Calculated properties

crystal; space group; theory; bulk density of states at the Fermi level [states/(eV atom)]
Os; P63/mmc; PBEsol + non-self-consistent spin-orbit coupling on rescaled r²SCAN geometries; 0.603
AlIr; Pm-3m; r²SCAN; 0.181